[LDA on r²SCAN geometries] InAs (F-43m), (111) ISF, under 2% tensile biaxial strain in the plane (remark: not checked against measurements): fault energy = 43.4 mJ/m²
[r2SCAN] amorphous Ga-Zn oxide (Ga:Zn = 1:1), Zn atom (neighbours O at 1.89, 1.97 and 2.02 Å; nearest metal Ga at 2.78 Å; 1.72 Å from the defect) at an O vacancy (charge +1; the missing O was bonded to 1 Ga and 2 Zn; nearest metals Zn at 1.7 Å, Ga at 1.9 Å, Zn at 2.1 Å, Ga at 3.1 Å and Ga at 3.4 Å) (remark: a learned potential made the glass; this form is never the stable one in HSE06): net s spin on the atom (in its PAW sphere) = 0.033 electrons, net p spin on the atom (in its PAW sphere) = 0.051 electrons, net d spin on the atom (in its PAW sphere) = 0.018 electrons
[r2SCAN] orthorhombic Pca2₁ HfO2, (011) film at +3% biaxial strain, single domain, axis 1 the long one and 3 along the polarization as counted from fluorite (remark: not checked against measurements): piezoelectric constant d33,f of a clamped film (along its normal) = -3.80 pm/V
[r²SCAN+rVV10] adsorbed HCHO on bare Ir(111), coverage 0.98 per nm², intact (remark: at best metastable, as a reacted form is lower in r2SCAN+rVV10): shortest bond from adsorbate O to surface Ir = 2.15 Å, shortest bond from adsorbate C to surface Ir = 2.08 Å, largest change in C-O bond length on adsorption = 0.219 Å, largest change in C-H bond length on adsorption = -0.017 Å
[r²SCAN+rVV10] OH/H-terminated Ge(100)-(2×1) (one of each per dimer, all OH on the same side of the dimer row), band of the O-H stretch of OH bonded to Ge (3 modes per cell) at the reacting site before the step O-H* + Hf(NEtMe)4 → O-Hf(NEtMe)3* + HNEtMe, 1.3 nm² cell: mean length of the stretching bonds = 0.965 Å, Cartesian force constant between the bond's two atoms (along the bond) = 48.8 eV/Å²
[HSE06-D3(BJ)//r²SCAN+rVV10] amorphous Al2O3 with 7.2 OH per nm², reaction O-H* + Mo(NtBu)2(NMe2)2 → O-Mo(NtBu)2(NMe2)* + HNMe2 (Mo(NtBu)2(NMe2)2 = bis(tert-butylimido)bis(dimethylamido)molybdenum) at a full inhibitor layer of bis(dimethylamino)dimethylsilane (bound by SiMe2(NMe2)2 + H* → SiC4H12N* + C2H7N; 1.8 per nm²), less one molecule per cell,, 1.11 nm² cell (remark: not checked against measurements; one patch of a glass that a learned potential made; the slab has a lower form): reaction energy (from the separated reactants to the adsorbed products) = -1.58 eV, reaction energy (from the separated reactants to the separated products) = -1.48 eV
[LC-ωPBE-D3(BJ)/SMD//B3LYP-D4] aqueous cleavage of the Sb-O bond of Sb(OH)2-OSb(OH)2 (a cluster model of the native oxide of a III-V compound of Sb) by HF, 3 further explicit waters, etchant at 1 mol/L, associative path (remark: this method missed its lab check; the change with temperature is unreliable): log10 of the Eyring rate per bond in s⁻¹ (80 °C, 1 mol/L of etchant) = 6.2
[r²SCAN with HSE06 band edges + a hydrogenic model with r²SCAN's band mass] c-In2O3, As interstitial (As_i) (remark: a lower state may be missing; an unsure finite-size correction; the host's gap may be too narrow): transition level above valence band (+3/+2) = 2.38 eV, transition level below conduction band (+3/+2) = 0.23 eV